Interstitial Te in zinc-blende CdTe (F-43m) (charge 0, atom: Cd with 5 Te at 2.80 to 3.56 Å, 2.9 Å from the defect) was studied in r2SCAN ΔSCF (remark: such values missed their lab check, which had only other elements), where its change in cadmium 3d binding energy from its perfect-crystal value equals -0.09 eV, its initial-state contribution to the Cd 3d core-level shift relative to the perfect crystal equals -0.07 eV and its core-hole screening component of the cadmium 3d XPS chemical shift vs. the defect-free crystal equals -0.02 eV.